1. hydroxylated anatase TiO$_2$(001) surface (4.7 terminal OH/nm²), F atom (in F5Mo; bonded to Mo, and to Ti of the surface; F-Mo 2.21 Å, F-surface Ti 1.92 Å) of reacted MoF6 (split into F5MoO (with O from the slab, on Ti) and F (on Ti)), coverage 0.78 per nm²: r2SCAN+rVV10 (remark: the real surface's full reconstruction is left out; other products may be lower) vertical position with respect to the top non-H surface atom prior to adsorption 0.2 Å
2. pristine p(2×2)-reconstructed Si(100) with buckled dimers, surface Si atom (bonded to 3 Si, and to F of the adsorbate; 0.3 Å below the adsorbate-free surface's top heavy atom; one of 3 alike) beside reacted ClF3 (split into Cl (on Si) and 3 × F (on Si)), coverage 0.85 per nm²: r2SCAN on r2SCAN+rVV10 geometries (remark: other products may be lower) ground-state QTAIM charge of Si 0.83 e, q$_{Bader}$(Si) with the core hole (hole charge included) -0.24 e, peak-to-peak variation of the initial-state silicon 2p3/2 shift among like atoms 0.15 eV
3. 180° DW parallel to (11$\bar{2}$0) in R3c Li$_{0.841}$Na$_{0.159}$NbO$_3$, the Y wall, one random arrangement of 220 sites: HSE06 on r2SCAN+rVV10 geometries (remark: not checked against measurements) domain wall formation energy per unit area 174 mJ/m², mean DW migration barrier, planar wall, per step 30 mJ/m²
4. monoclinic HfO$_2$ (P2$_1$/c), substitutional B impurity at the Hf site ($\mathrm{B_{Hf}}$), charge +1, spin 1, about C1 symmetry, nucleus: O with 3 Hf at 2.21 to 2.28 Å and 2 O at 2.51 to 2.53 Å, with the most spin: HSE (remark: a lower, rearranged state exists) l = 1 component of the spin population in the atom's PAW sphere 0.676 electrons
5. wurtzite GaN (P6$_3$mc), Li-H pair ($\mathrm{Li_{Ga}}$–$\mathrm{H_{i}}$), charge -1, C3v symmetry, local vibrational mode: the 3rd highest of 6, mostly of atoms other than the defect's H and Li, in a phonon gap: r²SCAN fraction of the mode's kinetic energy on one N atom 1.01 Å from the defect H atom 0.21, fraction of the mode's kinetic energy on an N atom 1.92 Å from the defect's Li (largest fraction among 3 such atoms) 0.17, mode kinetic energy fraction on N at 1.92 Å from the defect Li atom (2nd highest value among 3 such neighbors) 0.17, proportion of the vibrational mode's kinetic energy carried by an N neighbour 1.92 Å away from the Li of the defect (3rd greatest share of 3 such neighbours) 0.16
6. 2×1-reconstructed (100) face of germanium with each row consisting of identically oriented OH–Ge–Ge–H dimers, band of the bend of OH bonded to Ge and Hf (the lower in wavenumber of 2 such; one mode per cell) at the reacting site after the step O-H* + HfCl4 → O-HfCl3* + HCl, 1.3 nm² cell: r2SCAN+rVV10 (remark: the product may have lower forms) harmonic wavenumber 575 cm⁻¹, ν̃_harm with H replaced by ²H 433 cm⁻¹
7. the reaction CH3NH* → CH2NH* + H* on Si-terminated Mo5Si3(110): r2SCAN+rVV10//rev-vdW-DF2 (remark: the same calculation in rev-vdW-DF2 missed its lab check) activation barrier relative to the adsorbed reactant 1.86 eV
8. reaction TaH$_2$Cl$_2$(g) → TaHCl$_2$(g) + H(g): CCSD(T)//ωB97X-D3(BJ) (remark: not checked against measurements) BDE at 0 K 2.97 eV
9. (101) face of alpha-cristobalite SiO$_2$ carrying 4.9 hydroxyls per square nanometre as single silanols, O atom (in C6H17HfN2O2; bonded to H, O and Hf; donating an H bond to O) of the adsorbed product of the step O-Hf(NEtMe)3* + H2O2 → O-Hf(NEtMe)2(OOH)* + HNEtMe (earlier: Hf(NEtMe)4 binds at O-H and loses NEtMe as HNEtMe), coverage 0.61 per nm²: r2SCAN ΔSCF on r2SCAN+rVV10 geometries (remark: not checked against measurements; the product may have lower forms) initial-state part of the O 1s shift (relative to O bonded to H and O in gaseous H2O2) 0.50 eV
10. AlAs (F$\bar{4}$3m), N substituting for As at the (110) antiphase boundary, after sliding sideways from the ideal structure, charge 0: HSE06 on r2SCAN geometries (remark: not checked against measurements; the reference site may not be converged) E$_{seg}$ at the site nearest the fault plane, negative for binding 0.619 eV, segregation energy at the lowest-energy site near the fault (negative = bound) -0.325 eV
11. formation of surface-bound cyclopentadienyl and SiH$_2$ from adsorbed cyclo[CH(SiH$_2$)CHCHCHCH] on the Ni termination of δ-Ni$_2$Si(100) (lattice constants b < a < c): harmonic transition-state theory on r2SCAN+rVV10//rev-vdW-DF2 (remark: the same calculation in rev-vdW-DF2 missed its lab check on barriers; no saddle, as the path falls straight to the products) lg(k$_{fwd}$/s⁻¹) at 200 °C 6.7, lg(k$_{fwd}$/s⁻¹) at 300 °C 8.0, lg(k$_{fwd}$/s⁻¹) at 400 °C 8.9, log10 of the backward rate constant in site⁻¹ s⁻¹ at 300 °C and unit coverages 8.4
12. non-crystalline In–Ga–Zn oxide with [In]:[Ga]:[Zn] = 4:2:3, Ga atom (bonded to 4 O at 1.80 to 1.91 Å), defect-free, quenched sample 6: LAK on r2SCAN geometries (remark: such values missed their lab check; a learned potential made the glass) ⁷¹Ga quadrupole coupling C_Q (eQV_zz/h) -18.0 MHz
13. BH$_2$OC(CH$_3$)(CHC(CH$_3$)(O))(ads) → BHOC(CH$_3$)(CHC(CH$_3$)(O))(ads) + H(ads) on Ni(111): RPBE//rev-vdW-DF2 (remark: not checked against measurements) ΔE$_{rxn}$ (species adsorbed separately) -0.55 eV
14. an O vacancy near the interface of monoclinic HfO2(001) on amorphous SiO2, 4.6 Å into the amorphous SiO2 from interface 2, at a site bonded to 2 Si: HSE (remark: one site in one model; a metastable level; not converged with the cell's size; this method missed its lab check) trap level E$_t$(+2/+1) above E$_V$ of monoclinic HfO$_2$ 2.18 eV, energy of the monoclinic HfO$_2$ CBM above the (+2/+1) defect transition level 3.50 eV, thermodynamic charge-state transition energy (+2/+1) measured from the valence band top of amorphous SiO$_2$ 2.78 eV, CTL (+2/+1) depth below the a-SiO$_2$ CBM 4.69 eV
15. full-Heusler YPd$_2$Sn, r2SCAN structure: r²SCAN (remark: the lattice has imaginary phonons at 295 K in one or more functionals) average carrier speed at the Fermi level 6.05 ×10⁵ m/s
16. hydroxylated m-ZrO$_2$($\bar{1}$11) at a bridging OH coverage of 4.5 nm⁻², F atom (in ClF; bonded to Cl) of reacted ClF3 (split into ClF (on O) and 2 × F (on Zr)), coverage 0.75 per nm²: r2SCAN+rVV10 (remark: other products may be lower) d_F-Cl 1.88 Å, vertical position with respect to the top non-H surface atom prior to adsorption 2.8 Å
17. gas-phase reaction SeCl(OtBu) → SeCl + OtBu: CCSD(T)//PBE0-D3(BJ) (remark: not checked against measurements) bond strength as the dissociation enthalpy at T = 298 K 240.5 kJ/mol
18. Mo(110) with its terrace covered by 0.9 F per nm², etch step *MoOF2 + *F → MoOF3(g) (the Mo is an adatom, and takes F from the terrace), 1.12 nm² cell: rev-vdW-DF2//r2SCAN+rVV10 (remark: not checked against measurements; a structure isn't fully relaxed; the open-shell product is less sure) overall energy barrier, desorption included (largest energy rise from any state to any later state) 4.25 eV
19. an isolated pair of neutral I and W atoms, lowest electronic state found, head-on collision, by centre-of-mass energy: scalar-relativistic MP2 (remark: not checked against measurements) minimum interatomic separation R$_{min}$ in a collision at 300 eV 1.006 Å, minimum interatomic separation R$_{min}$ in a collision at 1000 eV 0.751 Å
20. the reaction CH3C(CH3)C(CH3)CH3* → CH3C(CH2)C(CH3)CH3* + H* on Ru(10-11): optB88-vdW//rev-vdW-DF2 (remark: the same calculation in rev-vdW-DF2 missed its lab check) activation barrier relative to the adsorbed reactant 0.35 eV, TS energy vs. gas-phase reactant -1.11 eV
21. the gas-phase abstraction Ru(cymene)(tmm) + CH3 → Ru(cyclo[C(C(CH3)2)CHCHC(CH3)CHCH])(tmm) + CH4, cymene: p-cymene, tmm: trimethylenemethane: ωB97M-V//ωB97X-D3(BJ) (remark: this method missed its lab check on transition metals' reaction enthalpies) reaction enthalpy ΔH$_r$ (298 K) -69.6 kJ/mol, Gibbs free energy of reaction at 100 °C and 1 bar -68.1 kJ/mol, Gibbs free energy of reaction at 200 °C and 1 bar -67.4 kJ/mol, Gibbs free energy of reaction at 300 °C and 1 bar -66.5 kJ/mol, Gibbs free energy of reaction at 400 °C and 1 bar -65.6 kJ/mol
22. polar orthorhombic (Pca21) HfO$_2$ with Al on 6.25% of the cation sites and compensating vacancies on 1.56% of the O sites, clamped to the polar phase's (001) plane at 0% biaxial strain, in its own lowest orientation, one quasi-random Hf30Al2O63 cell: r2SCAN+rVV10 effective coordination number of Al 5.0, average bond length of Al 1.904 Å, effective coordination number of Hf 6.6, average bond length of Hf 2.123 Å, effective coordination number of O 3.3, average bond length of O 2.107 Å
23. elementary step CH$_3$C(CH)NCCHN* → CH$_3$C(C)NCCHN* + H* at the Al/Co-terminated (110) surface of CoAl: RPBE//rev-vdW-DF2 (remark: not checked against measurements) ΔE$_{rxn}$ (species adsorbed separately) -0.43 eV
24. pristine Co(0001), O atom (bonded to C, and to 3 Co of the surface) of intact adsorbed MeCHO, coverage 1.19 per nm²: RPBE ΔSCF on r2SCAN+rVV10 geometries (remark: not checked against measurements) core-level O 1s binding-energy shift (relative to O bonded to C in gaseous MeCHO, after adding the adsorbate-free surface's work function) -2.21 eV